| formula | case | functional | remark | result |
|---|---|---|---|---|
| mixed OH- and H-terminated Si(100)-(2×1), one of each on every dimer, OH all on one side of the dimer row | reaction O-H* + HfCl4 → O-HfCl3* + HCl (first ligand exchange), 1.18 nm² slab cell | RPBE//r2SCAN+rVV10 | r2SCAN+rVV10 missed its lab check on barriers | activation barrier relative to the adsorbed state 0.58 eV; saddle-point energy relative to the separated reactants 0.86 eV; energy barrier of the reverse surface reaction, from adsorbed products 0.36 eV; energetic span δE, max(E_j − E_i) with state j after state i, desorption included 0.86 eV |
| bare α-quartz SiO2(0001), closed by siloxane bridges | etch step (*O)4Si + HF(g) + HF(g) → (*O)3SiF + *OH + HF(g) (HF breaking the Si-O back bond, with a second HF as the proton's relay), periodic slab with a lateral area of 1.44 nm² | HSE06-D3(BJ)//r2SCAN+rVV10 | r2SCAN+rVV10 missed its lab check on barriers; a higher saddle may lie on the way; a lower path may exist | activation barrier relative to the adsorbed reactants 3.15 eV; relative TS energy (separated reactants = 0) 2.55 eV; backward activation energy E_a,b (adsorbed products as reference) 3.13 eV |
| Si(001)-(2×1) with all other surface sites capped by H | reaction SiH3* + H* → SiH2* + H2(g) (elimination from an adsorbed fragment; the group's H leaves with the other site's H) at the two atoms of one dimer (Ge-SiH3 and Ge-H), 2.36 nm² slab cell | HSE06-D3(BJ)//r2SCAN+rVV10 | not checked against measurements; a spin crossing wasn't calculated | forward activation energy 2.47 eV; energetic span δE, max(E_j − E_i) with state j after state i, desorption included 2.47 eV |
| β-Si3N4(0001) terminated with 6.0 NH2 and 6.0 NH groups per nm² | reaction N-BCl2* + NH3 + NH3 → N-BCl(NH2)* + NH3·HCl (co-reactant's ligand exchange; following N-H* + BCl3 → N-BCl2* + HCl; the grafted B is bonded to one NH of the surface), 1.50 nm² slab cell | HSE06-D3(BJ)//r2SCAN+rVV10 | r2SCAN+rVV10 missed its lab check on barriers | activation barrier relative to the adsorbed state 0.48 eV; saddle-point energy relative to the separated reactants -0.88 eV; energy barrier of the reverse surface reaction, from adsorbed products 0.63 eV |
| hydroxylated α-Al2O3(0001), with 15.3 bridging OH per nm² | reaction O-H* + O-SiH2I* → (O)2SiH2* + HI (later ligand exchange; following O-H* + SiH2I2 → O-SiH2I* + HI; the grafted Si is bonded to one O of the surface), 1.37 nm² cell | r2SCAN+rVV10 | this method missed its lab check on barriers; a lower path may exist; the products lie above the transition state; the saddle covers only part of the step | forward activation energy 0.67 eV |
| hydroxylated monoclinic HfO2(-111), with 2.3 terminal OH and 2.3 bridging OH per nm² | reaction O-H* + O-Hf(NEtMe)3* → (O)2Hf(NEtMe)2* + HNEtMe (later ligand exchange; following O-H* + Hf(NEtMe)4 → O-Hf(NEtMe)3* + HNEtMe; the grafted Hf is bonded to two O of the surface), 1.31 nm² cell | ωB97M-V//r2SCAN+rVV10 | r2SCAN+rVV10 missed its lab check on barriers; a higher saddle may lie on the way | forward activation energy 1.28 eV; energy barrier of the reverse surface reaction, from adsorbed products 0.55 eV; energetic span δE, max(E_j − E_i) with state j after state i, desorption included 1.75 eV |
| bare Mo(110) surface | reaction AlMe3 → AlMe2* + Me* (AlMe3 = trimethylaluminium), lateral cell area: 1.12 nm² | rev-vdW-DF2//r2SCAN+rVV10 | r2SCAN+rVV10 missed its lab check on barriers; a lower path may exist; a lower, reacted state exists | activation energy from the adsorbed state 0.06 eV |